Simulation summary

formula & space group & system & functional & result \\
\hline
BaAg$_{2}$GaGe & P4/nmm & - & r²SCAN & cell length a 4.602 Å; lattice parameter c 10.94 Å; ρ$_{calc}$ 7.099 g/cm^3; mean nearest-neighbour (NN) spacing 2.848 Å; smallest interatomic separation 2.681 Å \\
Ca2Pt2Sn & C2/m & Ge substituting for Sn, 1 in 6 & r²SCAN & cell length a 9.910 Å; cell length b 5.717 Å; lattice parameter c 4.400 Å; mean dopant–neighbour distance over the 4 closest atoms 2.545 Å; ΔV/V (per-atom volumes) -1.105 % \\
Mn$_{3}$Si & P4/mmm & Ge$_\text{Si}$, 1 out of 8 & GGA-PBEsol & cell length a 3.951 Å; lattice parameter c 2.758 Å; mean dopant–neighbour distance over the 8 closest atoms 2.433 Å; ΔV/V (per-atom volumes) 1.032 % \\
Ga$_{5}$AlP$_{6}$ & P-4m2 & Si$_\text{Ga}$ (site 3 of 3), 1 out of 20 & r²SCAN & cell length a 3.871 Å; lattice parameter c 16.18 Å; mean dopant–neighbour distance over the 4 closest atoms 2.279 Å; ΔV/V (per-atom volumes) -0.486 % \\